First-principles data

According to r2SCAN+rVV10, the reaction BuNH2 → C4H10N* + H* (by N-H scission; BuNH2 = butylamine) on clean ruthenium (0001) surface (1.01 nm² cell) has a d$_{TS}$(N–H) of the bond cleaved in the reaction of 1.57 Å and a lower bound for the imaginary normal-mode frequency of the first-order saddle point of 1199 cm-1.
At the r2SCAN+rVV10 level, the etch step *NH2 + *NH → *N + NH3(g) (NH3 forming from NH2 and a neighbouring NH; once the site has reacted with 3 HF) on bare (0001) surface of β-Si$_3$N$_4$ (1.50 nm² cell) (remark: the surface is metastable, as it has a lower form) shows a r(N-H) at the TS, bond formed of 1.37 Å, a r(N-H) at the TS, bond broken of 1.33 Å, a r‡(N-Si), shorter of two cleaved bonds of 1.77 Å, a N-Si distance at the transition state, a bond that the reaction breaks, longer of two of 3.23 Å and a lower bound on the barrier's imaginary frequency along the reaction coordinate at the transition state of 1482 cm-1.